Simulation summary

r²SCAN gives rhombohedral CsH3F4 (R-3c) an ab-plane hole mass of 27 m_e and a hole eff. mass (c direction) of 4.0 m_e.
r2SCAN+rVV10 predicts that orthorhombic Ag2TeS3 (Cmc21) has a hole mass along the a-axis of 0.97 m_e, a hole eff. mass (c direction) of 1.8 m_e and a mh* (∥ b) of 2.5 m_e.
r²SCAN predicts that orthorhombic Cs2RbMgH5 (Immm) has a hole eff. mass (c direction) of 0.78 m_e, a mh* (∥ b) of 1.3 m_e and a hole mass along the a-axis of 6.7 m_e.
r2SCAN+U+rVV10 predicts that monoclinic Mg5MnCl12 (C2/m) has a hole mass along the a-axis of 12 m_e and a mh* (∥ b) of 12 m_e.
r²SCAN predicts that Cs3AcF7 (Cm) has a hole mass along the a-axis of 1.3 m_e, an effective hole mass along the ab-plane normal of 17 m_e and a mh* (∥ b) of 26 m_e.
r2SCAN+rVV10 gives orthorhombic Cd3PCl3 (Pnma) a hole mass along the a-axis of 2.2 m_e, a mh* (∥ b) of 3.0 m_e and a hole eff. mass (c direction) of 3.4 m_e.
r2SCAN+rVV10 gives CuC3H6S3I (P-1) a hole mass along the a-axis of 0.98 m_e and a mh* (7° from c*) of 26 m_e.
r²SCAN predicts that orthorhombic MnUSe3 (Cmcm) has a hole eff. mass (c direction) of 0.56 m_e, a hole mass along the a-axis of 0.93 m_e and a mh* (∥ b) of 3.3 m_e.
r²SCAN predicts that hexagonal CsEuO2 (P63/mmc) has an ab-plane hole mass of 1.6 m_e.
r2SCAN+rVV10 predicts that orthorhombic RbLa2CuSe3S (Cmcm) has a hole mass along the a-axis of 1.8 m_e, a hole eff. mass (c direction) of 8.4 m_e and a mh* (∥ b) of 27 m_e.
r²SCAN predicts that tetragonal CaCuF4 (I4/mcm) has an ab-plane hole mass of 23 m_e.
r2SCAN+rVV10 gives RbMgPuTe3 (P21/m) a mh* (∥ b) of 0.25 m_e.
r2SCAN+rVV10 predicts that monoclinic C3H5KO4 (P21/c) has a hole effective mass mh* at 9° to the [10−1] axis of 10 m_e, a mh* (∥ b) of 25 m_e and a hole mass 30° off the bc-plane normal of 31 m_e.
r2SCAN+rVV10 gives monoclinic RbBSe3 (P21/c) a hole mass 7° off the bc-plane normal of 0.92 m_e, a mh* (∥ b) of 1.1 m_e and a hole band mass in a direction inclined at 7° to [001] of 2.4 m_e.
r2SCAN+rVV10 predicts that monoclinic SmErIn2Se4 (P2/m) has an effective hole mass along the ab-plane normal of 0.13 m_e, a mh* (∥ b) of 0.36 m_e and a hole mass along the a-axis of 0.36 m_e.
r²SCAN predicts that La2ZnS4 (P21/m) has a mh* (∥ b) of 0.27 m_e, a hole effective mass mh* at 3° to the [10−1] axis of 2.9 m_e and a hole effective mass mh* at 15° to the [101] axis of 3.2 m_e.